the Σ9 (552)/(-1-12)[1-10] asymmetric tilt grain boundary in CsCl-type NiAl was studied in RPBE (remark: not checked against measurements; may depend on the cell's size), where its γGB equals 1.027 J m-2.